Simulation summary

| Crystal | System | Functional | Remark | Result |
|---|---|---|---|---|
| methylated amorphous SiO2 with 2.8 Si-CH3/nm² and 1.4 OH/nm² (model of SiOCH) | N,N-dimethylaniline adsorbed, supercell area of 1.45 nm² | transition-state theory on optB88-vdW//r2SCAN+rVV10 | not checked against measurements; one patch of a glass that a learned potential made; the slab may have a lower form | activation energy of non-dissociative desorption at 250 °C (Arrhenius) 1.01 eV; log10(k_des/s⁻¹) for molecular desorption at 150 °C 6.3; log10(k_des/s⁻¹) for molecular desorption at 250 °C 8.6; log10(k_des/s⁻¹) for molecular desorption at 350 °C 10.1; log10(k_des/s⁻¹) for molecular desorption at 450 °C 11.2 |
| amorphous Si3N4 with surface densities of 4.3 NH2 and 4.3 NH per nm² | (cyclopentadienyl)tris(dimethylamido)hafnium adsorbed on a full inhibitor layer of butanal (bound by butanal → C4H8O*; 0.9 per nm²), supercell area of 1.16 nm² | transition-state theory on optB88-vdW//r2SCAN+rVV10 | not checked against measurements; one patch of a glass that a learned potential made; the slab has a lower form; with estimated vibrations | activation energy of non-dissociative desorption at 250 °C (Arrhenius) 1.27 eV; log10(k_des/s⁻¹) for molecular desorption at 150 °C 3.9; log10(k_des/s⁻¹) for molecular desorption at 250 °C 6.8; log10(k_des/s⁻¹) for molecular desorption at 350 °C 8.8 |
| Mo(110) (clean surface) | MoCl5 adsorbed on a full inhibitor layer of trimethylamine (bound by NMe3 → C3H8N* + ½ H2; 3.3 per nm²), less one molecule per cell,, supercell area of 1.54 nm² | transition-state theory on rev-vdW-DF2//r2SCAN+rVV10 | not checked against measurements; with estimated vibrations | activation energy of non-dissociative desorption at 400 °C (Arrhenius) 5.15 eV; log10(k_des/s⁻¹) for molecular desorption at 250 °C -31.6; log10(k_des/s⁻¹) for molecular desorption at 400 °C -20.5; log10(k_des/s⁻¹) for molecular desorption at 550 °C -13.5 |
| bare Ru(0001) | dicarbonyl(cyclopentadienyl)cobalt adsorbed, 1.01 nm² cell | transition-state theory on rev-vdW-DF2//r2SCAN+rVV10 | this method missed its lab check on desorption | activation energy of non-dissociative desorption at 250 °C (Arrhenius) 3.31 eV; log10(k_des/s⁻¹) for molecular desorption at 150 °C -20.0; log10(k_des/s⁻¹) for molecular desorption at 250 °C -12.5; log10(k_des/s⁻¹) for molecular desorption at 350 °C -7.4; log10(k_des/s⁻¹) for molecular desorption at 450 °C -3.7 |
| a-HfO2 with an OH site density of 6.7 sites/nm² | H2O adsorbed on a full inhibitor layer of acetylacetone (enol) (bound by Hacac + OH* → C5H7O2* + H2O; 3.3 per nm²), supercell area of 1.19 nm² | transition-state theory on HSE06-D3(BJ)//r2SCAN+rVV10 | r2SCAN+rVV10 missed its lab check on layers' densities and losses; one patch of a glass that a learned potential made | activation energy of non-dissociative desorption at 250 °C (Arrhenius) 0.69 eV; log10(k_des/s⁻¹) for molecular desorption at 150 °C 7.9; log10(k_des/s⁻¹) for molecular desorption at 250 °C 9.5; log10(k_des/s⁻¹) for molecular desorption at 350 °C 10.5; log10(k_des/s⁻¹) for molecular desorption at 450 °C 11.3 |
| bare W(110) | bis(ethylcyclopentadienyl)ruthenium adsorbed on a full inhibitor layer of butanethiol (bound by BuSH → C4H9* + S* + ½ H2; 2.7 per nm²), less one molecule per cell,, 1.48 nm² cell | transition-state theory on r2SCAN+rVV10 | not checked against measurements; with estimated vibrations | activation energy of non-dissociative desorption at 250 °C (Arrhenius) 1.81 eV; log10 of the prefactor of molecular desorption in s⁻¹ at 250 °C 18.7; log10(k_des/s⁻¹) for molecular desorption at 150 °C -2.9; log10(k_des/s⁻¹) for molecular desorption at 250 °C 1.3; log10(k_des/s⁻¹) for molecular desorption at 350 °C 4.1 |
| clean TiN(100) surface | MoF6 adsorbed on a full inhibitor layer of acetylacetone (enol) (bound by Hacac → C5H7O2* + ½ H2; 3.4 per nm²), supercell area of 1.78 nm² | transition-state theory on r2SCAN+rVV10 | not checked against measurements; each molecule is taken to wait as the bound ion; its electronic state is in doubt; the adsorbed precursor is ionized, so this holds only at about one per cell; with estimated vibrations | activation energy of non-dissociative desorption at 400 °C (Arrhenius) 2.06 eV; log10 of the prefactor of molecular desorption in s⁻¹ at 400 °C 15.3; log10(k_des/s⁻¹) for molecular desorption at 250 °C -4.6; log10(k_des/s⁻¹) for molecular desorption at 400 °C -0.1; log10(k_des/s⁻¹) for molecular desorption at 550 °C 2.7 |
| a-Al2O3 with an OH site density of 7.2 sites/nm² | (3-aminopropyl)triethoxysilane adsorbed, supercell area of 1.11 nm² | transition-state theory on optB88-vdW//r2SCAN+rVV10 | not checked against measurements; crowded by its periodic images; one patch of a glass that a learned potential made; the slab has a lower form | activation energy of non-dissociative desorption at 250 °C (Arrhenius) 2.34 eV; log10(k_des/s⁻¹) for molecular desorption at 150 °C -6.7; log10(k_des/s⁻¹) for molecular desorption at 250 °C -1.3; log10(k_des/s⁻¹) for molecular desorption at 350 °C 2.3; log10(k_des/s⁻¹) for molecular desorption at 450 °C 4.9 |